Calculated properties

crystal	symmetry	theory	width of the photon-energy interval showing hyperbolic behaviour [eV]	C* (CIE L*C*h)	lightness in CIE L*a*b* colour space	a* (redness/greenness)	CIELAB b*	plasma energy (minimum over polarisation directions) [eV]
CaAg₂Al₃	P6/mmm	r2SCAN meta-GGA	0.00	3	82	2	2	5.44